Computed values

At the r2SCAN level, a Fe2TiGa(111) slab (Fm-3m) (outermost layer Ti, subsurface Fe) shows a work function φ of 3.46 eV.
At the r2SCAN level, the (001) surface of Co3Ni4 (I4/mmm) (ending in Ni over Co and Co) shows a work function φ of 4.66 eV.
At the r²SCAN+rVV10 level, a Cu2MgSnTe4(103) slab (I-4) (outermost layer Te, subsurface Cu) shows a work function φ of 5.30 eV.
According to r2SCAN, a FeCo3Al2(001) slab (P4/mmm) (outermost layer Al, subsurface Co and Al) has a work function φ of 3.45 eV.
At the r2SCAN level, an A15 Mo3Ga(110) slab (Pm-3n) (outermost layer Mo, subsurface Mo and Mo) shows a work function φ of 3.86 eV.
According to r2SCAN, a V3Zn2(001) slab (I4/mmm) (outermost layer V, subsurface V) has a work function φ of 4.66 eV.
According to r2SCAN, a CaPdSn(100) slab (Pnma) (outermost layer Ca, subsurface Sn) has a work function φ of 2.73 eV.
At the r2SCAN level, the (031) surface of Ba8Pt5 (Amm2) (ending in Ba over Pt and Ba) shows a work function φ of 2.27 eV.
At the r2SCAN level, the (100) surface of Ni2GaO4 (Fd-3m) (ending in half a plane of Ga over Ni2O4) shows a work function φ of 5.62 eV.
According to r2SCAN, a Pd8Al21(100) slab (I4_1/a) (outermost layer Al, subsurface Al and PdAl3) has a work function φ of 4.35 eV.
According to r2SCAN, an YRuB2(101) slab (Pnma) (outermost layer YRu, subsurface Y) has a work function φ of 2.43 eV.
At the r2SCAN level, a Ti8PdZn3(100) slab (P4/mmm) (outermost layer a half-occupied layer of Ti4Zn2, subsurface Ti4PdZn) shows a work function φ of 3.32 eV.